At the DFT-PBEsol level, W on the Pu site (W_Pu) in NaCl-type BiPu (site fraction 1/16) shows a ΔE_sub of 4.2 eV.
At the DFT-r2SCAN level, Mg2Zn3Se5 in I-4m2 shows a hole effective mass mh* harmonically averaged over directions of 0.398 mₑ.